Simulation summary

Within r2SCAN, Y2VB6 (P6/mmm, #191) is found to have an average imaginary part of the interband relative permittivity (800–2500 nm) of 16.

HfCoIr (Imma) was studied in r2SCAN, where its average imaginary part of the interband relative permittivity (800–2500 nm) equals 45.

Y5Sc (P-62m) was studied in r2SCAN, where its average imaginary part of the interband relative permittivity (800–2500 nm) equals 26.

Sc5Sb4Te (Immm, #71) was studied in r2SCAN+rVV10, where its average imaginary part of the interband relative permittivity (800–2500 nm) equals 9.6.

Within r2SCAN, Sr2CoAsN (P4/mmm, #123) is found to have an average imaginary part of the interband relative permittivity (800–2500 nm) of 4.8.

Within r2SCAN, TiRuRh6 (P4/mmm, #123) is found to have an average imaginary part of the interband relative permittivity (800–2500 nm) of 85.

Within r2SCAN, La2IrSi (P21/m, #11) is found to have an average imaginary part of the interband relative permittivity (800–2500 nm) of 28.

Within r2SCAN, TaWSi (Pnma, #62) is found to have an average imaginary part of the interband relative permittivity (800–2500 nm) of 44.

CaRhAsF (P4/nmm, #129) was studied in r2SCAN, where its average imaginary part of the interband relative permittivity (800–2500 nm) equals 6.4.

DyNiGe (Pnma) was studied in r2SCAN, where its average imaginary part of the interband relative permittivity (800–2500 nm) equals 19.

Within r2SCAN, Rb2Au2Pb (C2/c, #15) is found to have an average imaginary part of the interband relative permittivity (800–2500 nm) of 22.

Ba2AlGe3 (Pmm2, #25) was studied in r2SCAN, where its average imaginary part of the interband relative permittivity (800–2500 nm) equals 22.

Ca2TlN (Cmcm, #63) was studied in r2SCAN, where its average imaginary part of the interband relative permittivity (800–2500 nm) equals 13.

Ba2IrPtGe (P4/nmm, #129) was studied in r2SCAN, where its average imaginary part of the interband relative permittivity (800–2500 nm) equals 16.

VMo5B4 (P4/m, #83) was studied in r2SCAN, where its average imaginary part of the interband relative permittivity (800–2500 nm) equals 53.

Within r2SCAN, Sc6SiSe2S3 (C2/m, #12) is found to have an average imaginary part of the interband relative permittivity (800–2500 nm) of 15.

Within r2SCAN, BaAgGe (Pmma) is found to have an average imaginary part of the interband relative permittivity (800–2500 nm) of 13.

Within r2SCAN, W2AlGe3 (P4mm, #99) is found to have an average imaginary part of the interband relative permittivity (800–2500 nm) of 13.

Within r2SCAN, Ta2MoSi2 (P4/mbm, #127) is found to have an average imaginary part of the interband relative permittivity (800–2500 nm) of 52.

Within r2SCAN+rVV10, Y3SbAs2 (P-3m1, #164) is found to have an average imaginary part of the interband relative permittivity (800–2500 nm) of 7.8.

La3Ni2Sn4 (C2/m) was studied in r2SCAN, where its average imaginary part of the interband relative permittivity (800–2500 nm) equals 26.

TiCu2Al3 (Cmmm, #65) was studied in r2SCAN, where its average imaginary part of the interband relative permittivity (800–2500 nm) equals 22.

NdIr2Si2 (I4/mmm, #139) was studied in r2SCAN, where its average imaginary part of the interband relative permittivity (800–2500 nm) equals 24.

Within r2SCAN, ZrV6Ge6 (P6/mmm, #191) is found to have an average imaginary part of the interband relative permittivity (800–2500 nm) of 42.

YbAu2Si2 (I4/mmm, #139) was studied in r2SCAN, where its average imaginary part of the interband relative permittivity (800–2500 nm) equals 34.

AuSn3Te4 (R3m) was studied in r2SCAN+rVV10, where its average imaginary part of the interband relative permittivity (800–2500 nm) equals 21.

Within r2SCAN, Nb3InSn (P21/m, #11) is found to have an average imaginary part of the interband relative permittivity (800–2500 nm) of 34.

Within r2SCAN+rVV10, In3SbSe2 (I4/mmm, #139) is found to have an average imaginary part of the interband relative permittivity (800–2500 nm) of 14.

Within r2SCAN, Sc2Hf2Rh3 (R-3m, #166) is found to have an average imaginary part of the interband relative permittivity (800–2500 nm) of 22.

Ti6Zn5Al (Cmmm) was studied in r2SCAN, where its average imaginary part of the interband relative permittivity (800–2500 nm) equals 30.

Within r2SCAN, HfZnGe (P4/nmm, #129) is found to have an average imaginary part of the interband relative permittivity (800–2500 nm) of 31.

SrZnAl3 (I-4m2, #119) was studied in r2SCAN, where its average imaginary part of the interband relative permittivity (800–2500 nm) equals 26.